According to rev-vdW-DF2, the band of the symmetric C-H stretch of CH3 bonded to Al (one mode per cell) at the reacting site after the step O-SiMe3* + AlMe2(OiPr) → O-AlMe(OiPr)* + SiMe4 (earlier: SiMe3(NMe2) binds at O-H and loses NMe2 as HNMe2) on SiO2(101) (α-cristobalite, 4.9 single silanols/nm²) (supercell cross-section 1.6 nm²) (remark: not checked against measurements; the product may have lower forms) has an infrared intensity (per cell, field normal to the surface) of 2.5 km/mol.